Computed values

harmonic transition-state theory on RPBE//rev-vdW-DF2 predicts that SiF2CH3* dissociation to SiFCH3* + F* at the (111) surface of iridium has a decadic logarithm of the forward rate coefficient in s⁻¹ at 200 °C of -3.5, a decadic logarithm of the forward rate coefficient in s⁻¹ at 300 °C of -0.7, a decadic logarithm of the forward rate coefficient in s⁻¹ at 400 °C of 1.3 and a log10 of the backward rate constant in site⁻¹ s⁻¹ at 300 °C and unit coverages of 8.8.

harmonic transition-state theory on RPBE//rev-vdW-DF2 gives CH3CH2I* dissociation to CH2CH2I* + H* at the (110) surface of molybdenum (remark: the path may rise further; only an estimate, as no saddle converged; further bonds break past the saddle) a decadic logarithm of the forward rate coefficient in s⁻¹ at 200 °C of 9.3, a decadic logarithm of the forward rate coefficient in s⁻¹ at 300 °C of 9.8, a decadic logarithm of the forward rate coefficient in s⁻¹ at 400 °C of 10.1 and a log10 of the reaction probability per incident gas molecule at 300 °C of -1.8.

harmonic transition-state theory on RPBE//rev-vdW-DF2 predicts that H–O bond cleavage in adsorbed OH, leaving H* and O*, on RuAl(100) with Al termination has a decadic logarithm of the forward rate coefficient in s⁻¹ at 200 °C of 3.4, a decadic logarithm of the forward rate coefficient in s⁻¹ at 300 °C of 5.0, a decadic logarithm of the forward rate coefficient in s⁻¹ at 400 °C of 6.2 and a log10 of the backward rate constant in site⁻¹ s⁻¹ at 300 °C and unit coverages of 4.7.

harmonic transition-state theory on r2SCAN+rVV10//rev-vdW-DF2 predicts that the reaction RuCp2* → Ru(cyclo[CCHCHCHCH])(Cp)* + H* on Ru(0001) precovered with 1.3 (Cp) per nm² (surface cell area 1.59 nm²) (remark: the same calculation in rev-vdW-DF2 missed its lab check on clean surfaces' barriers; may be too fast, as any rise to the separated fragments isn't counted) has a decadic logarithm of the forward rate coefficient in s⁻¹ at 200 °C of 13.0, a decadic logarithm of the forward rate coefficient in s⁻¹ at 300 °C of 13.1 and a decadic logarithm of the forward rate coefficient in s⁻¹ at 400 °C of 13.1.

harmonic transition-state theory on r2SCAN+rVV10//rev-vdW-DF2 predicts that the conversion of Ta(CH3CH(CH2)CH3)F4 to Ta(CH3C(CH2)CH3)F4 + H (all species adsorbed) on the Al termination of Al3Ta(110) (remark: the same calculation in rev-vdW-DF2 missed its lab check on barriers; the barrier may be too low, as DFT didn't follow the whole path) has a decadic logarithm of the forward rate coefficient in s⁻¹ at 200 °C of 8.1, a decadic logarithm of the forward rate coefficient in s⁻¹ at 300 °C of 9.0, a decadic logarithm of the forward rate coefficient in s⁻¹ at 400 °C of 9.6 and a log10 of the backward rate constant in site⁻¹ s⁻¹ at 300 °C and unit coverages of 12.4.

harmonic transition-state theory on rev-vdW-DF2 predicts that the reaction SiHN(C(CH3)(NCH3))(CH3)* → Me-amd* + SiH* on Sc/Si-terminated ScSi(010) (axes c < a < b) (Me-amd: N,N'-dimethylacetamidinate) (remark: this method missed its lab check on barriers; the program warned about an electronic state) has a decadic logarithm of the forward rate coefficient in s⁻¹ at 200 °C of 12.6, a decadic logarithm of the forward rate coefficient in s⁻¹ at 300 °C of 12.6, a decadic logarithm of the forward rate coefficient in s⁻¹ at 400 °C of 12.7 and a log10 of the backward rate constant in site⁻¹ s⁻¹ at 300 °C and unit coverages of 1.9.

harmonic transition-state theory on RPBE//rev-vdW-DF2 gives the reaction Ir(CH2CHCH2)(CO)2* → Ir(CO)2* + CH2CHCH2* on Al/Ir-terminated IrAl(110) a decadic logarithm of the forward rate coefficient in s⁻¹ at 200 °C of 2.1, a decadic logarithm of the forward rate coefficient in s⁻¹ at 300 °C of 4.1, a decadic logarithm of the forward rate coefficient in s⁻¹ at 400 °C of 5.5 and a log10 of the backward rate constant in site⁻¹ s⁻¹ at 300 °C and unit coverages of 2.0.

harmonic transition-state theory on RPBE//rev-vdW-DF2 gives the reaction SiF2I2* → SiFI2* + F* on Si-terminated Mo3Si(110) a decadic logarithm of the forward rate coefficient in s⁻¹ at 200 °C of -1.7, a decadic logarithm of the forward rate coefficient in s⁻¹ at 300 °C of 0.8, a decadic logarithm of the forward rate coefficient in s⁻¹ at 400 °C of 2.7, a log10 of the backward rate constant in site⁻¹ s⁻¹ at 300 °C and unit coverages of -3.0 and a log10 of the reaction probability per incident gas molecule at 300 °C of -12.1.

harmonic transition-state theory on r2SCAN+rVV10//rev-vdW-DF2 gives the reaction SiH2N(C(CH3)(NCH(CH3)2))(CH(CH3)2)* → iPr-amd* + SiH2* on Ni/Si-terminated NiSi(010) (axes b < a < c) (iPr-amd: N,N'-diisopropylacetamidinate) (remark: the same calculation in rev-vdW-DF2 missed its lab check on barriers) a decadic logarithm of the forward rate coefficient in s⁻¹ at 200 °C of 4.6, a decadic logarithm of the forward rate coefficient in s⁻¹ at 300 °C of 6.0, a decadic logarithm of the forward rate coefficient in s⁻¹ at 400 °C of 7.0 and a log10 of the backward rate constant in site⁻¹ s⁻¹ at 300 °C and unit coverages of -1.3.

harmonic transition-state theory on r2SCAN+rVV10//rev-vdW-DF2 gives the dissociation of adsorbed CHNH into adsorbed HCN and H on the Al/Ni-terminated NiAl(110) surface (remark: the same calculation in rev-vdW-DF2 missed its lab check on barriers) a decadic logarithm of the forward rate coefficient in s⁻¹ at 200 °C of -0.7, a decadic logarithm of the forward rate coefficient in s⁻¹ at 300 °C of 1.8, a decadic logarithm of the forward rate coefficient in s⁻¹ at 400 °C of 3.5 and a log10 of the backward rate constant in site⁻¹ s⁻¹ at 300 °C and unit coverages of 1.0.

harmonic transition-state theory on r2SCAN+rVV10//rev-vdW-DF2 gives Mo(CO)2(ads) → Mo(CO)(ads) + CO(ads) on Si-terminated t-MoSi2(112) (remark: the same calculation in rev-vdW-DF2 missed its lab check on barriers) a decadic logarithm of the forward rate coefficient in s⁻¹ at 200 °C of -4.3, a decadic logarithm of the forward rate coefficient in s⁻¹ at 300 °C of -1.3, a decadic logarithm of the forward rate coefficient in s⁻¹ at 400 °C of 0.8 and a log10 of the backward rate constant in site⁻¹ s⁻¹ at 300 °C and unit coverages of 10.1.

harmonic transition-state theory on optB88-vdW//rev-vdW-DF2 predicts that the reaction SiH3I* → SiH3* + I* on Si-terminated TiSi(210) (axes b < c < a) (remark: the same calculation in rev-vdW-DF2 missed its lab check on barriers; it probably has a faster way to split) has a decadic logarithm of the forward rate coefficient in s⁻¹ at 200 °C of 12.4, a decadic logarithm of the forward rate coefficient in s⁻¹ at 300 °C of 12.4, a decadic logarithm of the forward rate coefficient in s⁻¹ at 400 °C of 12.4, a log10 of the backward rate constant in site⁻¹ s⁻¹ at 300 °C and unit coverages of 11.3 and a log10 of the reaction probability per incident gas molecule at 300 °C of 0.0.

harmonic transition-state theory on r2SCAN+rVV10//rev-vdW-DF2 predicts that the reaction CH3NH* → CH3* + NH* on Si-terminated MnP-type RhSi(011) (axes b < a < c) (remark: the same calculation in rev-vdW-DF2 missed its lab check on barriers) has a decadic logarithm of the forward rate coefficient in s⁻¹ at 200 °C of -18.0, a decadic logarithm of the forward rate coefficient in s⁻¹ at 300 °C of -12.7, a decadic logarithm of the forward rate coefficient in s⁻¹ at 400 °C of -9.0 and a log10 of the backward rate constant in site⁻¹ s⁻¹ at 300 °C and unit coverages of -9.1.

harmonic transition-state theory on r2SCAN+rVV10//rev-vdW-DF2 gives the HCOOH* fragmentation step giving HCO* + OH* on an Rh(211) slab (remark: the same calculation in rev-vdW-DF2 missed its lab check on barriers; the slab's lower magnetic state isn't used) a decadic logarithm of the forward rate coefficient in s⁻¹ at 200 °C of 5.7, a decadic logarithm of the forward rate coefficient in s⁻¹ at 300 °C of 6.8, a decadic logarithm of the forward rate coefficient in s⁻¹ at 400 °C of 7.5, a log10 of the backward rate constant in site⁻¹ s⁻¹ at 300 °C and unit coverages of 0.1 and a log10 of the reaction probability per incident gas molecule at 300 °C of -0.1.

harmonic transition-state theory on RPBE//rev-vdW-DF2 gives the reaction Ta(N(CH3)2)3(NH2)* → Ta(N(CH3)2)3* + NH2* on N-terminated ε-TaN(10-11) (remark: a much lower path may exist) a decadic logarithm of the forward rate coefficient in s⁻¹ at 200 °C of 6.7, a decadic logarithm of the forward rate coefficient in s⁻¹ at 300 °C of 8.2, a decadic logarithm of the forward rate coefficient in s⁻¹ at 400 °C of 9.3 and a log10 of the backward rate constant in site⁻¹ s⁻¹ at 300 °C and unit coverages of -0.5.

harmonic transition-state theory on r2SCAN+rVV10//rev-vdW-DF2 gives H transfer from adsorbed SiH4 to the surface, leaving adsorbed SiH3, on Si-terminated C54-TiSi2(111) already bearing 4.4 CH3CH(CH3)O per square nanometer (surface cell area 1.36 nm²) (remark: the same calculation in rev-vdW-DF2 missed its lab check on clean surfaces' barriers; the surface itself rearranges; the layer rearranges into a lower form than its reference; an adsorbed state may be short-lived; it may split as it lands; the layer has a lower arrangement that the search missed; counts from the reactant's rearranged layer; the top may be too high, as its layer is in a higher form than the reactant's; the search may have missed a lower arrangement of the layer) a decadic logarithm of the forward rate coefficient in s⁻¹ at 200 °C of 3.3, a decadic logarithm of the forward rate coefficient in s⁻¹ at 300 °C of 4.4 and a decadic logarithm of the forward rate coefficient in s⁻¹ at 400 °C of 5.2.

harmonic transition-state theory on RPBE//rev-vdW-DF2 gives Pt(CH3)2* ⟶ Pt(CH2)(CH3)* + H* at the Si-terminated (011) facet of PtSi (lattice constants b < a < c) (remark: a pose with a barely broken bond is lower) a decadic logarithm of the forward rate coefficient in s⁻¹ at 200 °C of -6.8, a decadic logarithm of the forward rate coefficient in s⁻¹ at 300 °C of -3.5 and a decadic logarithm of the forward rate coefficient in s⁻¹ at 400 °C of -1.1.

harmonic transition-state theory on optB88-vdW//rev-vdW-DF2 predicts that decomposition of adsorbed CCCCC to adsorbed CCCC and adsorbed atomic carbon on Al/Sc-terminated Al3Sc(111) (remark: the same calculation in rev-vdW-DF2 missed its lab check on barriers) has a decadic logarithm of the forward rate coefficient in s⁻¹ at 200 °C of -1.2, a decadic logarithm of the forward rate coefficient in s⁻¹ at 300 °C of 1.3 and a decadic logarithm of the forward rate coefficient in s⁻¹ at 400 °C of 3.1.

harmonic transition-state theory on optB88-vdW//rev-vdW-DF2 predicts that the CH3C(O)NC* fragmentation step giving CH3* + CNCO* on an Co(0001) slab (remark: the same calculation in rev-vdW-DF2 missed its lab check on barriers) has a decadic logarithm of the forward rate coefficient in s⁻¹ at 200 °C of -7.4, a decadic logarithm of the forward rate coefficient in s⁻¹ at 300 °C of -3.9, a decadic logarithm of the forward rate coefficient in s⁻¹ at 400 °C of -1.5 and a log10 of the backward rate constant in site⁻¹ s⁻¹ at 300 °C and unit coverages of 1.2.

harmonic transition-state theory on r2SCAN+rVV10//rev-vdW-DF2 gives the reaction SiI2CH3* → SiICH3* + I* on Si-terminated TaSi2(10-12) (remark: the same calculation in rev-vdW-DF2 missed its lab check on barriers) a decadic logarithm of the forward rate coefficient in s⁻¹ at 200 °C of 11.6, a decadic logarithm of the forward rate coefficient in s⁻¹ at 300 °C of 11.8 and a decadic logarithm of the forward rate coefficient in s⁻¹ at 400 °C of 11.9.

harmonic transition-state theory on rev-vdW-DF2 gives the reaction W((CH3)3CN)2* → W(CH3C(CH2)(CH3)N)((CH3)3CN)* + H* on W(110) (remark: this method missed its lab check on barriers) a decadic logarithm of the forward rate coefficient in s⁻¹ at 200 °C of 6.2, a decadic logarithm of the forward rate coefficient in s⁻¹ at 300 °C of 7.1 and a decadic logarithm of the forward rate coefficient in s⁻¹ at 400 °C of 7.8.

harmonic transition-state theory on r2SCAN+rVV10//rev-vdW-DF2 predicts that SiIOCH(CH2N(CH3)2)(CH3)_ad → SiOCH(CH2N(CH3)2)(CH3)_ad + I_ad on NiSi2(111) (Si termination) (remark: the same calculation in rev-vdW-DF2 missed its lab check on barriers; close to its periodic image, so may depend on the cell's size) has a decadic logarithm of the forward rate coefficient in s⁻¹ at 200 °C of 12.2, a decadic logarithm of the forward rate coefficient in s⁻¹ at 300 °C of 12.3, a decadic logarithm of the forward rate coefficient in s⁻¹ at 400 °C of 12.3 and a log10 of the backward rate constant in site⁻¹ s⁻¹ at 300 °C and unit coverages of 10.3.

harmonic transition-state theory on RPBE//rev-vdW-DF2 gives MoO(NH3)Cl2* decomposition to MoO(NH2)Cl2* + H* over Mo/N-terminated β-Mo2N(001) a decadic logarithm of the forward rate coefficient in s⁻¹ at 200 °C of 3.0, a decadic logarithm of the forward rate coefficient in s⁻¹ at 300 °C of 4.5, a decadic logarithm of the forward rate coefficient in s⁻¹ at 400 °C of 5.6 and a log10 of the backward rate constant in site⁻¹ s⁻¹ at 300 °C and unit coverages of -2.3.

harmonic transition-state theory on r2SCAN+rVV10//rev-vdW-DF2 gives the reaction CH3CH(CH3)N* → CH3C(CH3)N* + H* on Si-terminated CoSi2(111) (remark: the same calculation in rev-vdW-DF2 missed its lab check on barriers) a decadic logarithm of the forward rate coefficient in s⁻¹ at 200 °C of 9.5, a decadic logarithm of the forward rate coefficient in s⁻¹ at 300 °C of 10.1, a decadic logarithm of the forward rate coefficient in s⁻¹ at 400 °C of 10.5 and a log10 of the backward rate constant in site⁻¹ s⁻¹ at 300 °C and unit coverages of 1.9.